Computed values

DFT (r2SCAN) run on BaCuSeF (P4/nmm), (1 0 1) surface finished: E_surf = 0.48 J/m2
DFT (r2SCAN) run on barium lanthanum telluride BaLaTe₄ (Pmma) finished: magnetic moment per atom = 0.00 μB per atom
DD-r²SCANH with spin-orbit coupling run on silver phosphide Ag₂P₃ (C2/m) finished: computed electronic band gap = 0.98 eV
r²SCAN+D4 run on LaHBr (R-3m) finished: interlayer sliding barrier = 0.91 meV/Å^2, interlayer sliding barrier (at the harder gap if there are two) = 0.91 meV/Å^2
hybrid DFT (HSE06) run on CuPt-ordered InGaP₂ (R3m) finished: formation energy from the elements = -0.39 eV atom⁻¹
DFT (r2SCAN) run on intermetallic Ca₃Au₃In (Pnma) finished: modulus of rigidity (G) = 21 GPa, modulus of elasticity in tension = 57 GPa
DFT (r2SCAN) run on Cu₄SbP₁₀ (R3m) finished: magnetic moment per atom = 0.00 μB per atom
r²SCAN+rVV10 run on holmium thallium carbide Ho₃TlC (Pm3̄m), (1 1 0) surface finished: E_surf = 1.60 J/m2
r²SCAN+rVV10 run on Li₂Zr₆BCl₁₅ (I4/mmm) finished: bulk modulus K = 38 GPa
DFT (r2SCAN) run on D019 Ti₃Ga (P6₃/mmc), (202̄1) surface finished: vacuum work function = 4.10 eV
DFT (r2SCAN) run on MoIr2 (Pnma), (010) surface (remark: on (010), O next to Mo, H to Ir) finished: dissociative chemisorption energy of H₂O with fragments on neighbouring sites at the r²SCAN level = -1.67 eV
DFT (r2SCAN) run on palladium boride Pd₅B (P2₁/c), (1 0 0) surface finished: vacuum work function = 4.76 eV
DFT (r2SCAN) run on LaPt5 (P6/mmm), (10-10) surface finished: vacuum work function = 3.25 eV
r²SCAN+U run on Mn2Sn3O8 (P63mc) finished: formation energy from the elements = -1.93 eV atom⁻¹
DFT (r2SCAN) run on yttrium tin carbide Y₁₀Sn₄C₃ (I4/mmm) finished: Wulff shape elongation = 1, degree of flatness of the equilibrium particle shape = 1.62, area fraction of the dominant facet family in the Wulff shape = 47 %, weighted surface energy of the Wulff shape = 0.899 J/m2, E_f of a 5 nm nanoparticle = -0.603 eV atom⁻¹
PBE0 run on lithium arsenate (Pmn2₁) finished: cell volume per atom = 10.4 A^3/atom